Calculated properties

Al2CoCu (P4/mmm), (110) face, t_film = 4.0 Å / DFT-r2SCAN / average DOS within approximately ±0.2 eV of the Fermi level: 0.770 states/eV per atom
MoN2Ti2V (Imm2), (100) face, t_film = 4.0 Å / DFT (LDA) / average DOS within approximately ±0.2 eV of the Fermi level: 0.906 states/eV per atom
HfZrC2 (R-3m) / DFT (LDA) / average DOS within approximately ±0.2 eV of the Fermi level: 0.150 states/eV per atom / average v_F: 5.902 10⁵ m/s
Ni2RuSi6 (Immm), (001) face, t_film = 17.5 Å / DFT-r2SCAN / average DOS within approximately ±0.2 eV of the Fermi level: 0.374 states/eV per atom
CCrMoN (P-6m2), (11-20) face, t_film = 5.5 Å / DFT-r2SCAN (remark: doubtful) / average DOS within approximately ±0.2 eV of the Fermi level: 0.818 states/eV per atom
ordered Hf0.5Ti0.5Si (Pmc21) / DFT-r2SCAN / average DOS within approximately ±0.2 eV of the Fermi level: 0.237 states/eV per atom
ordered W0.5Mo0.5N (P63/mmc), (11-20) face, t_film = 4.2 Å / DFT (LDA) / average DOS within approximately ±0.2 eV of the Fermi level: 0.475 states/eV per atom
B2FeNi (Amm2) / DFT (LDA) / average DOS within approximately ±0.2 eV of the Fermi level: 0.496 states/eV per atom / average v_F: 2.351 10⁵ m/s / spin polarisation of the electronic states near the Fermi level: -6.46 % / largest local magnetic moment (spin contribution): 0.477 Bohr magnetons